MgN2Zn2 (P-3m1) by DFT-LDA (remark: doubtful: the gap is so narrow that the bands may be inverted) → hole effective mass (harmonic mean over directions) 0.118 m0
BiLi2NbO6 (R3), -2.4% axial strain in the [1-100] direction by DFT (PBEsol) (remark: doubtful) → hole effective mass (harmonic mean over directions) 1.694 m0
Ba2O6TiZr (P4/mmm), shear strain of +3% between the [001] and [110] directions by DFT (PBE) → hole effective mass (harmonic mean over directions) 1.270 m0, E_strain 3.964 meV per atom, τ_shear 2.988 GPa
AlLa2O6Sc (P4/mmm), external pressure of 2 GPa by mBJ (remark: doubtful) → hole effective mass (harmonic mean over directions) 0.857 m0
Li2TaNbO6 (R3), -1% uniaxial strain along [0001] by GLLB-SC → hole effective mass (harmonic mean over directions) 2.622 m0
C2SiZr (P63mc), -1.5% axial strain in the [0001] direction by DFT (r2SCAN) → hole effective mass (harmonic mean over directions) 0.768 m0, E_strain 2.996 meV per atom, uniaxial tensile stress (negative in compression) -4.798 GPa
BBaF2InO3 (P-62c) by revPBE (remark: doubtful) → hole effective mass (harmonic mean over directions) 5.234 m0
Ge3Si11 (Imm2), +1.5% axial strain in the [100] direction by DFT (PBE) → hole effective mass (harmonic mean over directions) 0.198 m0
ScAlN2 (Cm) by DFT (PBE) (remark: doubtful) → hole effective mass (harmonic mean over directions) 1.479 m0
CdTe2Zn (P3m1), +0.8% equibiaxial strain in (0001) by PBE+D3(BJ) → hole effective mass (harmonic mean over directions) 0.214 m0
CaLa2S4 (I-42d), -1% equibiaxial strain in (001) by vdW-DF2 → hole effective mass (harmonic mean over directions) 0.830 m0
Al2As2GaP (P3m1), -0.75% axial strain in the [0001] direction by PBEsol+D3 → hole effective mass (harmonic mean over directions) 0.204 m0, E_strain 0.525 meV per atom, uniaxial tensile stress (negative in compression) -1.007 GPa
Al3GaN4 (C2/m), -1% equibiaxial strain in (001) by DFT (PBEsol) → hole effective mass (harmonic mean over directions) 0.522 m0, E_strain 2.701 meV per atom, mean in-plane normal stress in the tension-positive convention -4.204 GPa
BaO6PbSn2 (P4/mmm) by DFT (PBEsol) (remark: doubtful) → hole effective mass (harmonic mean over directions) 1.461 m0
C3N8Sn3 (P-6), external pressure of 10 GPa by DFT (PBE) (remark: doubtful: the gap is so narrow that the bands may be inverted) → hole effective mass (harmonic mean over directions) 0.898 m0
Rb2GeSe3 (C2/m), +1.5% biaxial strain in the (001) plane by DFT (PBEsol) (remark: doubtful) → hole effective mass (harmonic mean over directions) 1.641 m0
Li4O4Zr (Cmcm) by DFT (PBEsol) → hole effective mass (harmonic mean over directions) 2.148 m0
O4S2SnSr2Zr (I4/m) by DFT-LDA (remark: doubtful) → hole effective mass (harmonic mean over directions) 1.315 m0
GaHgInTe4 (I-4), +2.25% equibiaxial strain in (001) by DFT (PBE) → hole effective mass (harmonic mean over directions) 0.172 m0, E_strain 2.821 meV per atom, mean in-plane normal stress in the tension-positive convention 0.548 GPa
GaN2Sc (P3m1), shear strain of +5.4% between the [11-20] and [0001] directions by DFT (PBEsol) → hole effective mass (harmonic mean over directions) 0.964 m0, E_strain 6.372 meV per atom, τ_shear 2.941 GPa
Cd3HgZn2Te6 (P3m1), at 6 GPa by DFT (PBEsol) → hole effective mass (harmonic mean over directions) 0.152 m0
Pb2SSe, freestanding sheet by DFT (r2SCAN) (remark: doubtful) → hole effective mass (harmonic mean over directions) 0.305 m0
Bi2ScAlO6 (P4/mmm), at 3 GPa by DFT (PBEsol) (remark: doubtful) → hole effective mass (harmonic mean over directions) 1.496 m0
BaLaAlO4 (I4mm) by DFT (PBEsol) → hole effective mass (harmonic mean over directions) 1.197 m0, Hill shear modulus 71.66 GPa, E_VRH 185.0 GPa, elastic stiffness c11 235.9 GPa, elastic stiffness c12 101.8 GPa